PBEsol+DMFT run on SnFe, (101̄1) surface slab, about 8 Å thick, with In for the outermost Sn finished: max. long-lived d moment (PM state) = 2.129 μ_B, highest instantaneous on-site magnetic moment of the d electrons = 2.476 μ_B
GGA-PBEsol run on (110) ZnAgSc₄ surface (P4/mmm, No. 123), 6.9 Å film finished: workfunction = 3.26 eV